First-principles data

r²SCAN predicts that HfCo$_{3}$B$_{2}$ (space group P6/mmm) has a V$_{zz}$ at the Hf nucleus of 4.60 ×10²¹ V/m², an EFG asymmetry parameter η at the Hf site of 0.00, an absolute value of eQV_zz/h at the hafnium nucleus of 375 MHz, a Hf NQR frequency ν$_{NQR}$ (highest line) of 80.3 MHz, a V$_{zz}$ at the Co nucleus of 2.87 ×10²¹ V/m² and an EFG asymmetry parameter η at the Co site of 0.51.
HSE06 predicts that Li$_{5}$VCl$_{8}$ (space group Cmmm) has a largest magnitude of the magnetisation integrated over one V-centred atomic sphere of 1.76 μ_B.
r2SCAN+rVV10 gives Ag$_{5}$PuBr$_{12}$ (space group C2/m) a total magnetic moment per atom of 0.0 Bohr magnetons per atom.
r²SCAN gives MnCo2ZnC (space group P4/mmm) a mean Bader basin volume V$_{Bader}$ of Mn of 10.4 Å³, a mean Bader basin volume V$_{Bader}$ of Co of 11.3 Å³, a mean Bader basin volume V$_{Bader}$ of Zn of 13.6 Å³ and a mean Bader basin volume V$_{Bader}$ of C of 8.7 Å³.
r²SCAN predicts that Na$_{4}$AgF$_{5}$ (space group Immm) has a Na–F nearest-neighbor distance of 2.25 angstrom and an Ag–F nearest-neighbor distance of 2.34 angstrom.
r²SCAN gives RbBaZnF$_{6}$ (space group Imma) an absolute value of eQV_zz/h at the barium nucleus of 59.5 MHz, a Ba NQR frequency ν$_{NQR}$ (highest line) of 29.7 MHz, a V$_{zz}$ at the Zn nucleus of -7.94 ×10²¹ V/m², an EFG asymmetry parameter η at the Zn site of 0.01, an absolute value of eQV_zz/h at the zinc nucleus of 23.4 MHz and a Zn NQR frequency ν$_{NQR}$ (highest line) of 7.03 MHz.
r²SCAN predicts that Rb$_{2}$CaSnO$_{4}$ (space group I-4) has a Sn–O nearest-neighbor distance of 1.96 angstrom, a Ca–O nearest-neighbor distance of 2.22 angstrom and a Rb–O nearest-neighbor distance of 2.82 angstrom.
r²SCAN gives LaPd3Si (space group P4mm) a Si 3p orbital occupancy per atom of 2.8 and a centre of gravity of the occupied Si 3p states with respect to the Fermi energy of -3.71 eV.
r²SCAN gives RbNaCuF6 (space group Ima2) a mean Bader charge on rubidium atoms of 0.93 e, a mean Bader charge on sodium atoms of 0.91 e, a mean Bader charge on copper atoms of 1.81 e and a mean Bader charge on fluorine atoms of -0.61 e.
r²SCAN gives Ca$_{2}$IrCu$_{3}$Ga$_{4}$ (space group P-4m2) a Cu–Ga nearest-neighbor distance of 2.45 angstrom, an Ir–Ga nearest-neighbor distance of 2.47 angstrom and a Ca–Cu nearest-neighbor distance of 3.08 angstrom.
r2SCAN+rVV10 predicts that niobium oxide trifluoride (space group P-1) has a m*$_{DOS}$,h of 16 m₀, an effective DOS N$_{v}$ (T = 300 K) of 1.6e+21 cm^-3 and a valence-band separation E$_{v1}$ − E$_{v2}$ of 0.16 eV.
r2SCAN+rVV10 gives HPOF$_{2}$ (space group Pbca) a H 1s orbital occupancy per atom of 1.0, a H 1s-band center vs. VBM (occupied states) of -3.92 eV, a P 3p orbital occupancy per atom of 1.4, a P 3p-band center vs. VBM (occupied states) of -5.03 eV, an O 2p orbital occupancy per atom of 5.0 and an O 2p-band center vs. VBM (occupied states) of -1.19 eV.